Crystal  Space group  System  Method  Remark  Result
gaseous CF3I  -  -  PBE0-D3(BJ)  -  C-F distance (centre to ligand) 1.324 Å; C-I distance (centre to ligand) 2.147 Å; intrinsic atomic orbital charge on the central C 0.75 e; Bader charge on the central C 1.81 e
a-InGaZnO$_4$ at a low density of 4.75 g/cm³  -  O atom (bonded to 1 In, 1 Ga and 1 Zn; to 1 Ga and 2 Zn without the defect; 2.65 Å from the defect) at an O vacancy (charge 0; the missing O was bonded to 2 In and 1 Ga; nearest metals In at 1.5 Å, Ga at 1.9 Å, Zn at 3.0 Å, In at 3.1 Å and Ga at 3.4 Å)  r²SCAN  not checked against measurements; a learned potential made the glass; includes a lasting rearrangement of the glass; with the core hole its sign may differ  initial-state O 1s binding-energy shift (relative to its element's mean in the defect-free film) -0.37 eV; initial-state O 1s binding-energy shift (relative to the same atom without the defect) -0.72 eV
amorphous-phase HfO$_2$  -  one Ne atom, at one cell's bottleneck, centred 1.31 Å from the nearest atom of the undisturbed glass, closest contact Ne to O 2.22 Å, at the transition state  r2SCAN+rVV10  a learned potential made the glass; bonds of the glass change; the gas only turns or shifts at the saddle; a lower path may be missing  Bader charge of Ne -0.05 e; largest displacement of an atom of the glass 1.50 Å; strain energy of the glass 2.04 eV
gas-phase dissociative ionization e⁻ + TiCl3(acac) → TiCl3⁺ + acac + 2 e⁻  -  acac: acetylacetonato  ωB97M-V//ωB97X-D3(BJ)  not checked against measurements  thermochemical threshold energy at 0 K 12.76 eV
clean Ru(0001) vs. a-Si$_3$N$_4$ bearing 4.3 NH$_2$/nm² and 4.3 NH/nm²  -  initial uptake of bis(ethylcyclopentadienyl)ruthenium after the inhibitor diethyl disulfide (100 Pa; a layer with a one-molecule gap in each cell wherever it stays), precursor at 10 Pa  transition-state theory on optB88-vdW//r2SCAN+rVV10 (no better than guessing on published processes)  r2SCAN+rVV10 missed its lab check on sticking probabilities; first steps on ideal surfaces, not a film's selectivity; one patch of a glass that a learned potential made; the slab has a lower form; this approach missed its lab check on selectivity; uptake on Ru(0001) is rough; uptake on Si3N4 is rough  log10 of the uptake rate on Ru(0001) over that on Si3N4 (150 °C) 20.4; log10 of the uptake rate on Ru(0001) over that on Si3N4 (250 °C) 17.5; log10 of the uptake rate on Ru(0001) over that on Si3N4 (350 °C) 15.5
β-Si3N4  P63/m  interstitial Au, charge -1, atom: Au with 5 Si at 2.61 to 3.09 Å and 9 N at 2.65 to 2.92 Å, part of the defect  r2SCAN ΔSCF  such values missed their lab check, which had only other elements; the frozen core may make Au's shifts too large  core-level Au 4f binding-energy shift (relative to Au on Si's site at charge -3) 0.77 eV; initial-state part of the Au 4f shift (relative to Au on Si's site at charge -3) 0.73 eV; final-state (screening) part of the Au 4f shift (relative to Au on Si's site at charge -3) 0.04 eV
clean Si(001)-2×1 with one Ge atom at the nearest top-layer site of the same type, not bonded to the site  -  reaction Si2H6(g) → Si2H5* + H* (dissociative adsorption) at the two atoms of one dimer (bare Si and bare Si), 2.36 nm² cell  transition-state theory on rev-vdW-DF2//r2SCAN+rVV10  r2SCAN+rVV10 missed its lab check on barriers  log10 of the rate of crossing the barrier in s⁻¹ (from the gas at 1 Torr, per free site, 400 °C) 3.1; log10 of the rate of crossing the barrier in s⁻¹ (from the gas at 1 Torr, per free site, 600 °C) 2.7; log10 of the rate of crossing the barrier in s⁻¹ (from the gas at 1 Torr, per free site, 800 °C) 2.5; log10 of the rate of crossing the barrier in s⁻¹ (from the gas at 1 Torr, per free site, 1000 °C) 2.4; log10 of the rate constant of crossing the barrier in s⁻¹ (from the adsorbed state, 400 °C) 9.6; log10 of the rate constant of crossing the barrier in s⁻¹ (from the adsorbed state, 600 °C) 10.0
a 3-atom Ta cluster on bare GaN(10-10)  -  unreacted with the surface  r2SCAN+rVV10  this method missed its lab check; rests on an intact structure that is metastable against reacting with the surface; the flat form isn't level  energy of the heaped or upright form less the flat-lying form 2.07 eV
clean Cu(111) surface  -  surface Cu atom (bonded to H and 9 Cu, and to Ge of the adsorbate; 0.1 Å above the adsorbate-free surface's top heavy atom; one of 2 alike) beside reacted Ge2H6 (split into Ge2H5 (on Cu) and H (on Cu)), coverage 1.14 per nm²  r2SCAN on r2SCAN+rVV10 geometries  other products may be lower  Bader charge of Cu (ground state) 0.07 e; Bader charge of Cu (with the core hole, counting its charge) 0.59 e; range of the initial-state Cu 2p3/2 shifts over the like atoms (highest less lowest) 0.07 eV
the reaction SiClI2* → SiClI* + I* on Si-terminated tetragonal WSi2(112)  -  -  rev-vdW-DF2  not checked against measurements  reaction energy (each species adsorbed separately) -0.52 eV
amorphous In-Ga-Zn-O (In:Ga:Zn = 4:2:3)  -  In atom (bonded to 5 O; to 6 O without the defect; 2.30 Å from the defect) at an O vacancy (charge +2; the missing O was bonded to 4 In; nearest metals In at 2.3 Å, In at 2.3 Å, In at 2.6 Å, In at 2.6 Å and In at 3.3 Å)  r²SCAN  such values missed their lab check, which had only other elements; a learned potential made the glass  quadrupole coupling C_Q of ¹¹⁵In -206 MHz; field-gradient asymmetry η 0.64
Al2O3  -  recoiling O atom, corundum structure, bonded to 4 Al, 190-atom cell at 0 K, kicked about 3° off the line of one of its bonds, towards that neighbour, 3° from pointing at a bonded neighbour, 120° from the c axis, on a line that passes 0.1 Å from the Al atom 1.9 Å ahead  r2SCAN molecular dynamics  this method missed its lab check in oxides  threshold displacement energy (for any lasting damage) 41.0 eV; threshold displacement energy (for a Frenkel pair, not necessarily of the struck atom) 41.0 eV
w-aluminum nitride  -  native N interstitial ($\mathrm{N_{i}}$), charge -2, spin 1/2, about Cs symmetry, nucleus: N with 4 Al at 1.88 to 1.91 Å, 5.12 Å from the atom with the most spin  r2SCAN on HSE06 geometries  this charge is never the stable one  quadrupole coupling eQVzz/h of ¹⁴N -0.25 MHz; net spin on the atom (in its Voronoi cell) 0.019 electrons
D022 vanadium trialuminide  -  -  r2SCAN+rVV10//rev-vdW-DF2  -  harmonic enthalpy of formation at 298 K -0.331 eV/atom
H interstitial in amorphous In-Zn-O (In:Zn = 1:1)  -  162-atom sample no. 3  HSE06 (relaxed in HSE06) + transition-state theory with r2SCAN prefactors  a learned potential made the glass; the activation energy is too high, to judge by measurements  log10 of the defect's diffusivity in cm²/s (charge +1, at 100 °C) -15.2; log10 of the defect's diffusivity in cm²/s (charge +1, at 200 °C) -12.2; log10 of the defect's diffusivity in cm²/s (charge +1, at 300 °C) -10.3; log10 of the defect's diffusivity in cm²/s (charge +1, at 400 °C) -9.0
La-doped wurtzite GaN with La on 16.7% of cation sites  -  (0001) film at +2% biaxial strain, one quasi-random Ga40La8N48 cell, uniform polarization reversal through the layered hexagonal structure  LDA  the same calculation in r2SCAN+rVV10 missed its lab check; real films switch at far lower fields  intrinsic coercive field from the path's steepest slope (forward) 34.0 MV/cm; intrinsic coercive field from the path's steepest slope (backward) 34.5 MV/cm